First-principles data

Task: estimate the DFT-r2SCAN result for AgLaMg4 in P4/mmm.
Answer: lowest q = 0 optical phonon frequency ν_opt (minus sign if imaginary) 63.91 1/cm

Q: What does PET-MAD-S 1.6+D3(BJ) (machine-learned potential) give for AsAt3 in R-3?
A: The lowest q = 0 optical phonon frequency ν_opt (minus sign if imaginary) is 26.99 1/cm.

Q: What does MACE-MPA-0 (machine-learned potential) give for FeVF6 in R-3?
A: The lowest q = 0 optical phonon frequency ν_opt (minus sign if imaginary) is 37.43 1/cm.

Q: What does GAM give for V3Sb in Pm-3n (cell parameters taken from V3Ge)?
A: The lowest q = 0 optical phonon frequency ν_opt (minus sign if imaginary) is 148.9 1/cm.

Task: estimate the DFT-r2SCAN result for AgSeO3 in P2_1/m.
Answer: lowest q = 0 optical phonon frequency ν_opt (minus sign if imaginary) -72.31 1/cm

Q: What does DFT-PBEsol give for PdPt2Ni in P4/mmm?
A: The lowest q = 0 optical phonon frequency ν_opt (minus sign if imaginary) is 84.02 1/cm.

Q: What does SOGGA give for GaIn4As3Sb2 in R3m (+1% (11-20) biaxial strain)?
A: The lowest q = 0 optical phonon frequency ν_opt (minus sign if imaginary) is 26.25 1/cm.

Q: What does PET-OMat-S+D3(BJ) (machine-learned potential) give for ZrTe2S6 in C2/m (-1% (001) biaxial strain)?
A: The lowest q = 0 optical phonon frequency ν_opt (minus sign if imaginary) is 50.90 1/cm.

Task: estimate the HISS result for Nb5Ta in Cmmm.
Answer: lowest q = 0 optical phonon frequency ν_opt (minus sign if imaginary) 110.2 1/cm

Task: estimate the DFT-HSE06 result for Ti2Sn2Te3SSe4 in P1 (+3.6% shear strain between [010] and [001]).
Answer: lowest q = 0 optical phonon frequency ν_opt (minus sign if imaginary) 29.63 1/cm

Q: What does MACE-MPA-0 (machine-learned potential) give for KCsS in R-3m?
A: The lowest q = 0 optical phonon frequency ν_opt (minus sign if imaginary) is 45.69 1/cm.

Task: estimate the DFT-PBEsol result for CdMgSSe in R3m (+1.5% biaxial strain in the (0001) plane).
Answer: lowest q = 0 optical phonon frequency ν_opt (minus sign if imaginary) 31.91 1/cm